Crystal & System & Functional & Remark & Initial-state energy (molecule next to the bond) referenced to the free gas and the bare glass [eV] \\
\hline
amorphous SiCN:H with a hydrogen content of 39 at.% (simulation cell Si36N22C28H54) & reaction Si-CH3 + HF → Si-F + CH4 of one molecule with one Si-CH3 bond, site selected as typical, Si–C distance 1.86 Å, first shell of 3 N and 1 C for the attacked Si, 3 H and 1 Si for the leaving C, Si–C–neighbor angles 109°, 112°, 113° & r2SCAN+rVV10 & not checked against measurements; the glass is a bond-switching model & -0.52 \\
amorphous MgAl2O4 & reaction Al-O + H2O → Al-OH + H-O of one molecule with one Al-O bond, at one 1.84 Å bond picked for a low transition state, with the attacked Al bonded to 5 O, and the leaving O to 2 Al and 1 Mg at angles of 94° and 141° to the bond & rev-vdW-DF2 on r2SCAN+rVV10 geometries & not checked against measurements; a learned potential made the glass; other bonds change too; the search is unsure in glasses with a metal & -0.61 \\
BPSG oxide with atomic ratios B/Si = 3/14 and P/Si = 2/14 (simulation cell Si28B6P4O75) & reaction B-O + HCl → B-Cl + H-O of one molecule with one B-O bond, for cleavage of one typical 1.36 Å bond between the B under attack (bound to 3 O) and the departing O (bound to 1 B and 1 Si, bond angle 137°) & rev-vdW-DF2 on r2SCAN+rVV10 geometries & not checked against measurements; the glass is a bond-switching model & 0.02 \\
hydrogen-free a-SiOC containing 9 at.% carbon (Si42C10O64 cell) & reaction Si-C + HF → Si-F + H-C of one molecule with one Si-C bond, for a representative 1.89 Å bond between the Si under attack (bound to 2 O, 2 C) and the leaving-group C (bound to 4 Si, at 84°, 103° and 112° to the bond) & rev-vdW-DF2 on r2SCAN+rVV10 geometries & not checked against measurements; the glass is a bond-switching model & 0.24 \\
hydrogenated amorphous silicon carbide (SiC:H) with 42% H (modelled as Si40C44H60) & reaction Si-Si + NH3 → Si-NH2 + H-Si of one molecule with one Si-Si bond, at one 2.21 Å bond picked as typical, with the attacked Si bonded to 1 H, 2 C and 1 Si, and the leaving Si to 3 C and 1 Si at angles of 88°, 100° and 115° to the bond & PBE0-D3(BJ) on r2SCAN+rVV10 geometries & not checked against measurements; the glass is a bond-switching model & -0.06 \\
OSG (SiCOH) with two methyl groups per three Si atoms (modeled as Si27C18O45H54) & reaction Si-O + HF → Si-F + H-O of one molecule with one Si-O bond, one typical bond, r = 1.63 Å, θ(Si–O–Si) = 145°, nearest neighbors of attacked Si: 3 O and 1 C, of leaving O: 2 Si & PBE0-D3(BJ) on r2SCAN+rVV10 geometries & not checked against measurements; the glass is a bond-switching model & -0.32 \\
Si32P4O74 model of phosphosilicate glass with one phosphorus atom per eight silicon atoms & reaction P-O + HF → P-F + H-O of one molecule with one P-O bond, one reaction site chosen for a low transition state: 1.58 Å bond, attacked P 4-fold coordinated by O, leaving O linked to 1 P and 1 Si at 137° from the bond & rev-vdW-DF2 on r2SCAN+rVV10 geometries & not checked against measurements; the glass is a bond-switching model & -0.66 \\
amorphous Si4O5N2 & reaction Si-O + NH3 → Si-NH2 + H-O of one molecule with one Si-O bond, at one 1.61 Å bond picked as typical, with the attacked Si bonded to 3 O and 1 N, and the leaving O to 2 Si at an angle of 149° to the bond & r2SCAN+rVV10 & not checked against measurements; a learned potential made the glass & 0.24 \\
amorphous SiO2 with one OH group per six Si atoms (Si36O75H6 model) & reaction Si-OH + HF → Si-F + H2O of one molecule with one Si-OH bond, at a representative 1.61 Å Si–O bond, with the attacked Si coordinated by 4 O, and the leaving O by 1 H and 1 Si at 124° to that bond & r2SCAN+rVV10 & not checked against measurements; the glass is a bond-switching model & -0.68 \\
amorphous SiOₓ with x = 1.5 (modelled as Si44O66) & reaction Si-O + HF → Si-F + H-O of one molecule with one Si-O bond, at one 1.65 Å bond picked for a low transition state, with the attacked Si bonded to 3 O and 1 Si, and the leaving O to 2 Si at an angle of 136° to the bond & rev-vdW-DF2 on r2SCAN+rVV10 geometries & not checked against measurements; the glass is a bond-switching model & -0.34 \\
borosilicate glass (BSG) with 4 B atoms per 15 Si atoms (Si30B8O72 cell) & reaction B-O + NH3 → B-NH2 + H-O of one molecule with one B-O bond, for cleavage of one typical 1.36 Å bond between the B under attack (bound to 3 O) and the departing O (bound to 1 B and 1 Si, bond angle 125°) & PBE0-D3(BJ) on r2SCAN+rVV10 geometries & not checked against measurements; the glass is a bond-switching model & -0.92 \\
vitreous SiO2 & reaction Si-O + CH3OH → Si-OCH3 + H-O of one molecule with one Si-O bond, single typical site: bond length 1.62 Å, Si under attack with 4 O neighbors, departing O with 2 Si neighbors and a bond angle of 142° & r2SCAN on r2SCAN+rVV10 geometries & not checked against measurements; a learned potential made the glass & -0.20 \\
Si30C10O55H30 supercell representing OSG (SiCOH) with 1 terminal methyl per 3 Si & reaction Si-CH3 + H2 → Si-H + CH4 of one molecule with one Si-CH3 bond, site selected as typical, Si–C distance 1.83 Å, first shell of 3 O and 1 C for the attacked Si, 3 H and 1 Si for the leaving C, Si–C–neighbor angles 110°, 111°, 112° & r2SCAN+rVV10 & not checked against measurements; the glass is a bond-switching model & -0.01 \\
Si44N62H26 model of a-SiN:H with 20% hydrogen content & reaction Si-H + H2 → Si-H + H2 of one molecule with one Si-H bond, for one typical Si–H bond of length 1.45 Å, with Si bound to 1 H and 3 N and the departing H bound to 1 Si & r2SCAN on r2SCAN+rVV10 geometries & not checked against measurements; the glass is a bond-switching model & 0.63 \\
amorphous SiCN:H with a hydrogen content of 21 at.% (simulation cell Si46N32C26H28) & reaction Si-H + H2O → Si-OH + H2 of one molecule with one Si-H bond, at one 1.49 Å bond picked for a low transition state and for a low product, with the attacked Si bonded to 1 H and 3 N, and the leaving H to 1 Si & PBE0-D3(BJ) on r2SCAN+rVV10 geometries & not checked against measurements; the glass is a bond-switching model; this glass's gap and easiest reactions may be those of defects & -0.65 \\
vitreous ZrO2 & reaction Zr-O + NH3 → Zr-NH2 + H-O of one molecule with one Zr-O bond, single typical site: bond length 2.05 Å, Zr under attack with 7 O neighbors, departing O with 3 Zr neighbors and angles to the bond of 98° and 140° & r2SCAN+rVV10 & not checked against measurements; a learned potential made the glass; other bonds change too; the search is unsure in glasses with a metal; includes a lasting rearrangement of the glass & 1.28 \\
vitreous Al2SiO5 & reaction Al-O + H2O → Al-OH + H-O of one molecule with one Al-O bond, for cleavage of one 1.92 Å bond selected for a low transition-state energy, where the attacked Al has 5 O neighbors and the departing O has 3 Al neighbors, with angles of 124° and 127° to the bond at that O & PBE0-D3(BJ) on r2SCAN+rVV10 geometries & not checked against measurements; a learned potential made the glass; the search is unsure in glasses with a metal & -1.64 \\
amorphous Zn2SiO4 & reaction Zn-O + H2O → Zn-OH + H-O of one molecule with one Zn-O bond, at one 2.09 Å bond picked for a low product, with the attacked Zn bonded to 4 O, and the leaving O to 1 Si and 2 Zn at angles of 97° and 137° to the bond & PBE0-D3(BJ) on r2SCAN+rVV10 geometries & not checked against measurements; a learned potential made the glass; the search is unsure in glasses with a metal & -0.99 \\
organosilicate glass (SiCOH) with CH2 as a quarter of its bridges (modelled as Si32C16O48H32) & reaction Si-C + HF → Si-F + H-C of one molecule with one Si-C bond, at one 1.86 Å bond picked for a low transition state, with the attacked Si bonded to 2 O and 2 C, and the leaving C to 2 H and 2 Si at angles of 105°, 106° and 126° to the bond & r2SCAN+rVV10 & not checked against measurements; the glass is a bond-switching model & -0.47 \\
vitreous HfSiO4 & reaction Hf-O + NH3 → Hf-NH2 + H-O of one molecule with one Hf-O bond, one representative bond of length 2.07 Å between the attacked Hf (bound to 6 O) and the departing O (bound to 1 Si and 2 Hf, at 100° and 141° to the bond) & r2SCAN on r2SCAN+rVV10 geometries & not checked against measurements; a learned potential made the glass; the search is unsure in glasses with a metal & -0.10 \\
vitreous Si3N4 & reaction Si-N + H2S → Si-SH + H-N of one molecule with one Si-N bond, single typical site: bond length 1.74 Å, Si under attack with 4 N neighbors, departing N with 3 Si neighbors and angles to the bond of 109° and 130° & r2SCAN+rVV10 & not checked against measurements; a learned potential made the glass; other bonds change too & 3.63 \\
vitreous MgSiO3 & reaction Si-O + H2O → Si-OH + H-O of one molecule with one Si-O bond, single site picked for low TS energy, d(Si–O) = 1.6 Å, attacked Si coordination 4 O, leaving O coordination 1 Si + 3 Mg, angles to the bond at that O = 116°, 118°, 139° & rev-vdW-DF2 on r2SCAN+rVV10 geometries & not checked against measurements; a learned potential made the glass; other bonds change too; the search is unsure in glasses with a metal; counted from a lower form of the glass & -0.96 \\
fluorosilicate glass (SiOF) with 7% F (modelled as Si36F8O68) & reaction Si-F + HBr → Si-Br + HF of one molecule with one Si-F bond, at one 1.58 Å bond picked for a low product, with the attacked Si bonded to 1 F and 3 O, and the leaving F to 1 Si & r2SCAN on r2SCAN+rVV10 geometries & not checked against measurements; the glass is a bond-switching model & -0.18 \\
vitreous Si2N2O & reaction Si-O + H2O → Si-OH + H-O of one molecule with one Si-O bond, one typical bond, r = 1.64 Å, θ(Si–O–Si) = 114°, nearest neighbors of attacked Si: 1 O and 3 N, of leaving O: 2 Si & PBE0-D3(BJ) on r2SCAN+rVV10 geometries & not checked against measurements; a learned potential made the glass; other bonds change too & -0.12 \\